With an index that was given by hand, we obtain for FeCo8 in I4/mmm (gap: HSE06) (remark: with an index that was given by hand) a mask's difference in best focus between two pitches of 9.7 nm, a thickness for an optical density of 3 at 193 nm of 102 nm, a contrast of the mask's dense lines of 97.2 %, a film's refractive index n at 193 nm of 1.21 and a film's extinction coefficient k at 193 nm of 1.08.
Calculations on η-Fe₃W₃N (gap: HSE06) with an index that was given by hand (remark: with an index that was given by hand) yield a mask's difference in best focus between two pitches of 6.8 nm, a thickness for an optical density of 3 at 193 nm of 56 nm, a contrast of the mask's dense lines of 95.5 %, a film's refractive index n at 193 nm of 1.72 and a film's extinction coefficient k at 193 nm of 1.92.
With an index that was given by hand, we obtain for YScAl in Cmcm (gap: HSE06) (remark: with an index that was given by hand) a mask's difference in best focus between two pitches of 20.0 nm, a thickness for an optical density of 3 at 193 nm of 77 nm, a contrast of the mask's dense lines of 94.9 %, a film's refractive index n at 193 nm of 0.52 and a film's extinction coefficient k at 193 nm of 1.54.
With Meep, on r²SCAN, we obtain for Fe2NiB in Pnma (gap: HSE06) a mask's difference in best focus between two pitches of 8.2 nm and a contrast of the mask's dense lines of 94.6 %.
With Meep, on r²SCAN, we obtain for ZnNi₃B₂ in C2/m (gap: HSE06) a mask's difference in best focus between two pitches of 7.0 nm and a contrast of the mask's dense lines of 94.8 %.
With Meep, on r²SCAN, we obtain for Ni₄Zr₃As₄ in Pm (gap: HSE06) a mask's difference in best focus between two pitches of 5.7 nm and a contrast of the mask's dense lines of 96.3 %.
Calculations on AgOs₂Pr₅ in I4/mcm (gap: HSE06) with Meep, on PBEsol yield a mask's difference in best focus between two pitches of 13.1 nm and a contrast of the mask's dense lines of 92.6 %.
With Meep, on r²SCAN, we obtain for pyrite-type silicon diphosphide in Pa3̄ (gap: HSE06) a mask's difference in best focus between two pitches of 11.0 nm and a contrast of the mask's dense lines of 90.7 %.
With Meep, on r²SCAN, we obtain for Tm2CdPb3 in Cmmm (gap: HSE06) a mask's difference in best focus between two pitches of 15.1 nm and a contrast of the mask's dense lines of 92.3 %.
Calculations on Ti₂B₃ in Cmcm (gap: HSE06) with Meep, on r²SCAN yield a mask's difference in best focus between two pitches of 6.2 nm and a contrast of the mask's dense lines of 96.3 %.
Calculations on Pd2ZrIn in Fm-3m (gap: HSE06) with Meep, on r²SCAN yield a mask's difference in best focus between two pitches of 11.7 nm and a contrast of the mask's dense lines of 92.2 %.
With Meep, on r²SCAN, we obtain for RhY₂Si₂ in C2/m (gap: HSE06) a mask's difference in best focus between two pitches of 6.3 nm and a contrast of the mask's dense lines of 96.0 %.
With an index that was given by hand, we obtain for Ga₂Ni₂Si in P3̄m1 (gap: HSE06) (remark: with an index that was given by hand) a mask's difference in best focus between two pitches of 15.3 nm, a thickness for an optical density of 3 at 193 nm of 47 nm, a contrast of the mask's dense lines of 91.7 %, a film's refractive index n at 193 nm of 0.80 and a film's extinction coefficient k at 193 nm of 2.44.
With an index that was given by hand, we obtain for ordered Sn₀.₂₅Ge₀.₇₅ in P4̄m2 (gap: HSE06) (remark: with an index that was given by hand) a mask's difference in best focus between two pitches of 10.8 nm, a thickness for an optical density of 3 at 193 nm of 46 nm, a contrast of the mask's dense lines of 92.1 %, a film's refractive index n at 193 nm of 1.30 and a film's extinction coefficient k at 193 nm of 2.37.
With Meep, on r²SCAN, we obtain for HfCuSiAs in P4/nmm (gap: HSE06) a mask's difference in best focus between two pitches of 6.7 nm and a contrast of the mask's dense lines of 93.5 %.
Calculations on Ru₃Hf₂Y in P4/mmm (gap: HSE06) with an index that was given by hand (remark: with an index that was given by hand) yield a mask's difference in best focus between two pitches of 13.5 nm, a thickness for an optical density of 3 at 193 nm of 60 nm, a contrast of the mask's dense lines of 93.3 %, a film's refractive index n at 193 nm of 1.01 and a film's extinction coefficient k at 193 nm of 1.88.